Q³ α-cristobalite SiO2(101) surface (4.9 SiOH nm⁻²), band of the bend of OH bonded to Si (mixed with the Si-O stretch of OH bonded to Si; one mode per cell) at the reacting site before the step O-MoCl4* + N2H4 → O-MoCl3(NHNH2)* + HCl (earlier: MoCl5 binds at O-H and loses Cl as HCl), 1.6 nm² cell by rev-vdW-DF2 (remark: not checked against measurements) => integrated IR absorption intensity per cell, polarised along the surface normal 1.8 km/mol
hydroxyl-terminated α-Al2O3(0001) (15.3 μ-OH/nm²), band of the O-H stretch of hydrogen-bonded OH bonded to two Al (the 4th highest in wavenumber of 4 such; one mode per cell) at the reacting site after the step O-H* + (O)2HfCl2* → (O)3HfCl* + HCl (earlier: HfCl4 binds at O-H and loses Cl as HCl, then the grafted group loses Cl as HCl to another O-H), 1.4 nm² cell by PBEsol (remark: not checked against measurements; the product may have lower forms) => integrated IR absorption intensity per cell, polarised along the surface normal 0.2 km/mol
amorphous Si3N4 with 4.3 NH2 and 4.3 NH per nm², band of the Si-N stretch of NH bonded to two Si (mixed with the Si-N stretch of NH2 bonded to Si; one mode per cell) at the reacting site after the step N-H* + Hf(NMe2)4 → N-Hf(NMe2)3* + HNMe2, 1.2 nm² cell by PBEsol (remark: not checked against measurements; one small patch, and a learned potential made the glass; the product may have lower forms; rough, from few k-points) => integrated IR absorption intensity per cell, summed over both in-plane polarisations 310 km/mol
amorphous HfO2 with 6.7 OH/nm², band of the Hf-O stretch of OH bonded to Hf and Mo (mixed with the skeletal bend at Mo bonded to Cl and four O; Hf-O stretch of O bonded to Hf and Mo; one mode per cell) at the reacting site after the step O-H* + MoO2Cl2 → O-MoO2Cl* + HCl, 1.2 nm² cell by r2SCAN+rVV10 (remark: not checked against measurements; one small patch, and a learned potential made the glass; the product may have lower forms; less sure, as it couples to atoms that were held) => integrated IR absorption intensity per cell, polarised along the surface normal 0.6 km/mol
bare Cu(100), band of the symmetric C-H stretch of CH3 bonded to Si (3 modes per cell) at the reacting site after the step SiMe3(NMe2) → SiMe3* + NMe2*, 1.0 nm² cell by PBEsol (remark: not checked against measurements; the product may have lower forms) => integrated IR absorption intensity per cell, polarised along the surface normal 11 km/mol
bare Ru(0001), band of the rock of CH3 bonded to C (the 3rd highest in wavenumber of 4 such; 2 modes per cell) at the reacting site after the step ZnEt2 → ZnEt* + Et*, 1.0 nm² cell by rev-vdW-DF2 (remark: not checked against measurements; the product may have lower forms) => integrated IR absorption intensity per cell, polarised along the surface normal 0.0 km/mol
AlN(10-10) slab with a single H adsorbed on every top-layer N and a single NH2 on every top-layer Al, band of the antisymmetric Hf-N stretch of NH2 bonded to Hf (mixed with the torsion of NH2 bonded to Al; wag of NH2 bonded to Al; one mode per cell) at the reacting site after the step N-H* + N-Hf(NH2)3* → (N)2Hf(NH2)2* + NH3 (earlier: HfCl4 binds at N-H and loses Cl as HCl, then NH3 replaces the grafted group's Cl with NH2, releasing HCl (three times)), 0.9 nm² cell by r2SCAN+rVV10 (remark: not checked against measurements; the product may have lower forms) => integrated IR absorption intensity per cell, polarised along the surface normal 0.9 km/mol
bare Mo(110), band of the C-H stretch of CH3 bonded to three Mo (one mode per cell) at the reacting site after the step GaMe3 → GaMe2* + Me*, 1.1 nm² cell by rev-vdW-DF2 (remark: not checked against measurements; the product may have lower forms) => integrated IR absorption intensity per cell, polarised along the surface normal 0.1 km/mol
clean Si(001)-2×1, band of the O-H stretch of OH bonded to Ge (one mode per cell) at the reacting site after the step H2O(g) → OH* + H* (at neighbouring atoms of two dimers in one row (bare Ge and bare Ge)), 2.4 nm² cell by PBEsol (remark: not checked against measurements; the product may have lower forms) => integrated IR absorption intensity per cell, polarised along the surface normal 3.3 km/mol
clean Ge(001)-2×1, band of the Ge-Si stretch of SiH2 bonded to C and Ge (one mode per cell) at the reacting site after the step SiH3CH3(g) → SiH2CH3* + H* (at the two atoms of one dimer (bare Ge and bare Ge)), 2.6 nm² cell by PBEsol (remark: not checked against measurements; the product may have lower forms; rough, from few k-points) => integrated IR absorption intensity per cell, summed over both in-plane polarisations 2.1 km/mol
amorphous InGaZnO4 with 6.9 OH/nm², band of the W-O stretch of O bonded to Ga and W (mixed with the Ga-O stretch of O bonded to Ga and W; one mode per cell) at the reacting site after the step O-H* + WF6 → O-WF5* + HF, 1.2 nm² cell by PBEsol (remark: not checked against measurements; one small patch, and a learned potential made the glass; the product may have lower forms) => integrated IR absorption intensity per cell, polarised along the surface normal 25 km/mol
clean Al(111), band of the symmetric C-H stretch of CH3 bonded to N (2 modes per cell) at the reacting site after the step SiMe3* → SiMe2* + Me* (earlier: SiMe3(NMe2) dissociates at its bond to NMe2), 1.1 nm² cell by rev-vdW-DF2 (remark: not checked against measurements; the product may have lower forms) => integrated IR absorption intensity per cell, polarised along the surface normal 11 km/mol
clean Si0.5Ge0.5(001)-2×1, band of the bend of SiH bonded to two Ge and Si (the higher in wavenumber of 2 such; one mode per cell) at the reacting site after the step BH3(g) → BH2* + H* (at the two atoms of one dimer (bare Si and bare Si)), 2.5 nm² cell by rev-vdW-DF2 (remark: not checked against measurements; the product may have lower forms) => integrated IR absorption intensity per cell, polarised along the surface normal 0.0 km/mol